Simulation summary

HgCd2S2Te in Imm2, #44, (010) plane strained biaxially by +3%, remaining dimensions unchanged; r²SCAN; strain energy per atom 17.74 meV atom⁻¹; mean in-plane stress (negative in compression) 3.120 GPa